DFT results

MnPd₃Ga₂ in P4/mmm / r²SCAN / number of electrons in occupied 3d states per Mn atom: 5.4 / EF-referenced center of mass of the occupied Mn 3d partial DOS: -3.67 eV / number of electrons in occupied 4d states per Pd atom: 9.3 / EF-referenced center of mass of the occupied Pd 4d partial DOS: -3.74 eV / number of electrons in occupied 4s states per Ga atom: 1.1 / EF-referenced center of mass of the occupied Ga 4s partial DOS: -7.65 eV
Hf₃InC in Cmcm / r²SCAN / number of electrons in occupied 5d states per Hf atom: 2.9 / EF-referenced center of mass of the occupied Hf 5d partial DOS: -2.33 eV / number of electrons in occupied 5s states per In atom: 1.1 / EF-referenced center of mass of the occupied In 5s partial DOS: -6.26 eV / number of electrons in occupied 5p states per In atom: 2.5 / EF-referenced center of mass of the occupied In 5p partial DOS: -2.45 eV
K₂TlCu₂Cl₆ in C2/m / r²SCAN+U+rVV10 / number of electrons in occupied 3p states per K atom: 6.0 / EF-referenced center of mass of the occupied K 3p partial DOS: -12.77 eV / number of electrons in occupied 6s states per Tl atom: 1.9 / EF-referenced center of mass of the occupied Tl 6s partial DOS: -3.68 eV / number of electrons in occupied 6p states per Tl atom: 0.8 / number of electrons in occupied 3d states per Cu atom: 9.6
KNiRuCl₆ in P312 / r²SCAN+U+rVV10 / number of electrons in occupied 3p states per Cl atom: 5.5 / barycentre of the filled part of the Cl 3p band referenced to the valence band edge Ev: -3.40 eV
Tl2ScPuSe4 in P2/m / r²SCAN+rVV10 / number of electrons in occupied 6s states per Tl atom: 1.9 / barycentre of the filled part of the Tl 6s band referenced to the valence band edge Ev: -4.98 eV / number of electrons in occupied 6p states per Tl atom: 0.9 / number of electrons in occupied 3d states per Sc atom: 1.6 / number of electrons in occupied 6d states per Pu atom: 2.1 / number of electrons in occupied 5f states per Pu atom: 5.3
Sr₂Ir₄ZnSb₃ in P-4m2 / r²SCAN / number of electrons in occupied 5p states per Sb atom: 3.6 / EF-referenced center of mass of the occupied Sb 5p partial DOS: -4.30 eV
Pd₅AlSb in P4/mmm / r²SCAN / number of electrons in occupied 5p states per Sb atom: 3.3 / EF-referenced center of mass of the occupied Sb 5p partial DOS: -4.12 eV
Sc₃Te₄ in C2/m / r²SCAN+rVV10 / number of electrons in occupied 3d states per Sc atom: 1.8 / EF-referenced center of mass of the occupied Sc 3d partial DOS: -2.90 eV / number of electrons in occupied 5s states per Te atom: 1.8 / EF-referenced center of mass of the occupied Te 5s partial DOS: -11.80 eV / number of electrons in occupied 5p states per Te atom: 4.7 / EF-referenced center of mass of the occupied Te 5p partial DOS: -3.40 eV
ordered ReTe₀.₅SeS₀.₅ in P-1 / r²SCAN+rVV10 / number of electrons in occupied 4p states per Se atom: 4.3 / barycentre of the filled part of the Se 4p band referenced to the valence band edge Ev: -3.54 eV / number of electrons in occupied 3p states per S atom: 4.2 / barycentre of the filled part of the S 3p band referenced to the valence band edge Ev: -4.61 eV
CaPd₅Ge₂ in Immm / r²SCAN / number of electrons in occupied 4d states per Pd atom: 9.3 / EF-referenced center of mass of the occupied Pd 4d partial DOS: -3.23 eV / number of electrons in occupied 4s states per Ge atom: 1.5 / EF-referenced center of mass of the occupied Ge 4s partial DOS: -9.17 eV / number of electrons in occupied 4p states per Ge atom: 2.9 / EF-referenced center of mass of the occupied Ge 4p partial DOS: -3.96 eV
NbNiSe₅ in Cmcm / r²SCAN+rVV10 / number of electrons in occupied 3d states per Ni atom: 8.6 / EF-referenced center of mass of the occupied Ni 3d partial DOS: -2.48 eV / number of electrons in occupied 4d states per Nb atom: 4.0 / number of electrons in occupied 4p states per Se atom: 4.3 / EF-referenced center of mass of the occupied Se 4p partial DOS: -3.13 eV
Ti2PbC in P63/mmc / r²SCAN / number of electrons in occupied 3d states per Ti atom: 2.8 / EF-referenced center of mass of the occupied Ti 3d partial DOS: -2.56 eV / number of electrons in occupied 6s states per Pb atom: 1.6 / EF-referenced center of mass of the occupied Pb 6s partial DOS: -9.19 eV / number of electrons in occupied 6p states per Pb atom: 2.8 / number of electrons in occupied 2p states per C atom: 3.4
Nd₂AlO₃N in I4mm / r²SCAN / number of electrons in occupied 2p states per N atom: 4.2 / barycentre of the filled part of the N 2p band referenced to the valence band edge Ev: -1.18 eV
Ba₃LaRuIrO₉ in P6₃mc / r²SCAN / number of electrons in occupied 5p states per Ba atom: 5.9 / barycentre of the filled part of the Ba 5p band referenced to the valence band edge Ev: -12.51 eV / number of electrons in occupied 5d states per La atom: 1.3 / barycentre of the filled part of the La 5d band referenced to the valence band edge Ev: -3.76 eV / number of electrons in occupied 4f states per La atom: 0.3 / barycentre of the filled part of the La 4f band referenced to the valence band edge Ev: -2.89 eV
V₆CrSn in Pm-3 / r²SCAN / number of electrons in occupied 5p states per Sn atom: 3.2 / EF-referenced center of mass of the occupied Sn 5p partial DOS: -3.69 eV
zirconium monohydrogen phosphate (Zr(HPO₄)₂) in I4₁cd / r²SCAN / number of electrons in occupied 2p states per O atom: 5.0 / barycentre of the filled part of the O 2p band referenced to the valence band edge Ev: -2.83 eV